Calculations on orthorhombic UAu2Al (Pnma, no. 62) with PBE yield a mean atomic volume of 20.6 Å³/atom.